* Sr2ZnH6 (I4/mmm): HSE06 calculated smallest direct gap 3.634 eV
* Pb2TiSnO6 (P4mm): GGA-PBEsol calculated smallest direct gap 2.063 eV
* brucite-type H2CdO2, +1% (0001) biaxial strain, out-of-plane dimension fixed: PBE+D3(BJ) calculated smallest direct gap 2.013 eV
* Mg2SnSiN4 (I-4), under an applied pressure of 8 GPa: GGA-PBEsol calculated smallest direct gap 2.679 eV